Q: What does r2SCAN+rVV10 give for cubic Eu$_{3}$InO (Pm$\bar{3}$m, cubic)?
A: The europium electric field gradient (V$_{zz}$) is -17.2 ×10²¹ V/m², the EFG asymmetry (Eu) is 0.00, the magnitude of the Eu quadrupole coupling constant is 377 MHz, the Eu NQR frequency ν$_{NQR}$ (highest line) is 113 MHz, the indium electric field gradient (V$_{zz}$) is 0.00 ×10²¹ V/m² and the oxygen electric field gradient (V$_{zz}$) is 0.00 ×10²¹ V/m².